Computed values

| Formula | Space group | System | experimental value | Theory | Remark | Result |
|---|---|---|---|---|---|---|
| AlMoReO₆ | P4₂nm | - | - | DFT (r2SCAN) | - | max. atomic moment 0.50 Bohr magnetons; μ0M 0.00 T; ferromagnetic stabilization energy relative to the lowest competing magnetic order -17 meV per magnetic atom |
| Y₃SnN | Pm3̄m | - | - | DFT (r2SCAN) | - | shear modulus 65 GPa; elastic modulus (E) 158 GPa |
| HfTa₇Ge₈As₇Se | Pm | - | - | DFT (r2SCAN) | - | total magnetic moment per atom 0.00 μB/atom |
| Ag₂ZnSnO₄ | P2/m | - | - | hybrid DFT (HSE06) | - | average volume per atom 13.6 Å3/atom |
| RuPS | P21/c | - | - | hybrid DFT (HSE06) | - | calculated VBM–CBM gap 2.16 eV |
| KTaSb2O6 | Pa-3 | - | - | DFT (r2SCAN) | - | average volume per atom 17.0 Å3/atom |
| Na₄Sn₂Sb₂IBr | R3m | (0001) slab | - | r2SCAN+rVV10 | may be polar | surface energy 0.73 J/m² |
| Fe₂Ga₃N₅ | I4̄m2 | - | - | DFT (r2SCAN) | - | bulk modulus B0 187 GPa |
| K₂ZnV₂O₇ | P4̄2₁m | temperature: 300 | - | hybrid DFT (HSE06) | - | lattice thermal conductivity (LTC) along the highest-LTC direction, HSE06-BTE, 300 K 1.14 W m⁻¹ K⁻¹; average isotopically pure lattice thermal conductivity at 300 K (BTE, HSE06) 0.96 W m⁻¹ K⁻¹; relative weight of the four-phonon channel in the scattering of phonons that carry heat, from HSE06-based Boltzmann transport at 300 K 25.5 %; phonon mean free path at 50% cumulative lattice thermal conductivity at 300 K (BTE, HSE06) 9.1 nm; κ_lat (a axis, 300 K, HSE06 BTE) 1.14 W m⁻¹ K⁻¹; HSE06 phonon thermal conductivity in the b direction at 300 K from Boltzmann transport theory 1.14 W m⁻¹ K⁻¹ |
| WFe₂B₃ | Cmcm | - | - | DFT (r2SCAN) | - | average volume per atom 9.1 Å3/atom |
| AlB2-type magnesium diboride | - | - | superconducting temperature = 39.2 K (11B isotope) | anisotropic Eliashberg theory in PBEsol | - | Tc (aniso. Eliashberg) 26.4 K |
| RbYF₄ | P4/mmm | temperature: 300 | - | Boltzmann equation in PET-MAD, on a structure that the potential relaxed and DFT didn't | - | average lattice thermal conductivity at 300 K from the Boltzmann transport equation with a machine-learned potential 4.26 W m⁻¹ K⁻¹; MLIP-BTE lattice thermal conductivity κL in the best-conducting direction at 300 K 4.77 W m⁻¹ K⁻¹; smallest eigenvalue of κ_lat (ML potential, phonon BTE, T = 300 K) 3.24 W m⁻¹ K⁻¹; κL anisotropy (max/min) at 300 K from the phonon BTE with an ML potential 1.47; MLIP-BTE average κ_lat at 300 K with no isotope scattering 4.26 W m⁻¹ K⁻¹; MLIP-BTE average phonon linewidth normalized by frequency at 300 K 4.20 % |
| 3R-niobium disulfide | - | - | NbS2 (phase not stated): formation enthalpy = -356 kJ/mol (298.15 K) | vdW-DF3-opt2 | - | enthalpy of formation -1.14 eV atom⁻¹ |
| scandium dioxide (ScO₂) | C2/m | - | - | DFT (r2SCAN) | - | bulk modulus B0 191 GPa |
| W5PtC4 | P-6m2 | - | - | DFT (r2SCAN) | - | shear modulus 201 GPa; elastic modulus (E) 510 GPa |
| ZnSb2 | P41212 | temperature: 300, mass of: Zn, mass: 200.0 | - | Boltzmann equation in r2SCAN, with Zn's mass set to 200 | - | r2SCAN Boltzmann-transport lattice thermal conductivity κ_lat at 300 K, averaged over x, y and z, with the mass of one element artificially changed 4.84 W m⁻¹ K⁻¹; largest principal value of the r2SCAN BTE lattice thermal conductivity tensor at 300 K with the mass of one element artificially altered 4.97 W m⁻¹ K⁻¹; κ_lat along the lowest-conductivity axis (T = 300 K, BTE, r²SCAN, mass of one atomic species changed) 4.58 W m⁻¹ K⁻¹; κ_lat anisotropy ratio (max/min) at 300 K from the r2SCAN phonon BTE with mass substitution on a single element 1.09; orientationally averaged lattice thermal conductivity κl at 300 K with monoisotopic elements and mass substitution on one species (Peierls–Boltzmann equation, r2SCAN) 4.96 W m⁻¹ K⁻¹; mean fractional linewidth ⟨Γ/ω⟩ at T = 300 K from the phonon BTE (r2SCAN, one element assigned a different mass) 1.29 % |